{"compound": "Mg₃Au₂Cu", "space_group": "Cmmm, no. 65", "method": "vdW-DF-cx", "volume per atom [Å³/atom]": 17.1}
{"compound": "thortveitite (Sc₂Si₂O₇)", "space_group": "C2/m, no. 12", "method": "EV93", "calculated bandgap [eV]": 4.59}
{"compound": "CaMnF₆", "space_group": "R3̄m, no. 166", "system": "lattice fixed to that of SrMnF₆", "method": "r²SCAN", "calculated bandgap [eV]": 3.25}
{"compound": "FeB-type TiSi", "system": "(001) biaxial strain, ε = +0.5%", "method": "MACE-MPA-0 (machine-learned potential)", "E(ε) − E(0) [meV per atom]": 0.706, "average in-plane stress (tensile positive) [GPa]": 1.515}
{"compound": "WMo₂S₅Te", "space_group": "P3m1, no. 156", "method": "SevenNet-l3i5+D3(BJ) (machine-learned potential)", "elastic modulus C44 [GPa]": 9.69, "Poisson's ratio νH in the Hill approximation": 0.327}
{"compound": "MgCu2SiSe4", "space_group": "I-42m", "method": "r²SCAN", "direction-averaged hole mass mh (harmonic mean) [m0]": 0.441}
{"compound": "CsCdCuSe₂", "space_group": "Cmme, no. 67", "method": "GGA-PBEsol", "volume per atom [Å³/atom]": 28.5}
{"compound": "TaVCrRu", "space_group": "P4mm", "method": "MACE-MPA-0 (machine-learned potential)", "remark": "without LO-TO splitting", "highest optical phonon frequency at Γ [1/cm]": 282}
{"compound": "Ag3InAl2Se6", "space_group": "I-4", "method": "GGA-PBEsol", "direction-averaged hole mass mh (harmonic mean) [m0]": 0.250}
{"compound": "Mo₂RuRh₃Si₂", "space_group": "I4mm, no. 107", "method": "r²SCAN", "mean density of states in a window of roughly ±0.2 eV centred on EF [states/eV per atom]": 0.453}
{"compound": "CsRbCaCl₄", "space_group": "I4mm, no. 107", "system": "(001) biaxial strain, ε = -2.4%", "method": "HSE", "calculated bandgap [eV]": 6.42}
{"compound": "W₄NiGaC₂", "space_group": "P6̄m2, no. 187", "method": "LDA", "formation energy per atom [eV atom⁻¹]": 0.09}